Calculated properties

## LaSc₂RuO₆ (space group R3, #146), Al replacing Ru, 1 in 4
r²SCAN results
net spin moment of the cell: 3 μB
largest spin moment on one atom: 0.619 μB